{"compound": "zinc-blende GaP", "space_group": "F-43m, no. 216", "system": "substitutional Te impurity at the P site next to a substitutional Te impurity at the P site", "method": "HSE06", "remark": "shallow levels aren't counted", "highest stable charge [e]": 2}